Simulation summary

- wurtzite AlAs (P63mc, No. 186): GW (G0W0@PBEsol) (remark: doubtful: the k-points may have missed a band edge, or a crossing of bands) calculated electronic band gap 2.3 eV [experiment: AlAs (zincblende, F-43m): band gap 2.15 eV (300 K, indirect)]
- wurtzite AlSb (P63mc, No. 186), (10-10) in-plane biaxial strain of +2%: DFT-PBEsol (remark: doubtful: the k-points may have missed a band edge, or a crossing of bands) calculated electronic band gap 0.9 eV [experiment: unstrained AlSb (phase not stated): band gap 1.6 eV (indirect, conduction minimum near X)]
- LaTaP2Cl2 (R-3m, No. 166), P = 6 GPa: r2SCAN+rVV10 calculated electronic band gap 0.0 eV
- GaIn3O6 (Pm), +2% uniaxial strain along [100]: HSE06@PBE calculated electronic band gap 2.3 eV
- Pb2SiO4 (I4/mmm): GW (G0W0@PBE) calculated electronic band gap 1.8 eV
- Li4Pt2AgAl (R-3m, No. 166): DFT-PBEsol calculated electronic band gap 0.0 eV
- NbO2 (Fm-3m, No. 225), P = 6 GPa: DFT-PBE calculated electronic band gap 0.0 eV [experiment: NbO2 (I41/a) at ambient pressure: band gap 0.88 eV]
- LiAgP2S6 (C2, No. 5): DFT-PBE calculated electronic band gap 1.2 eV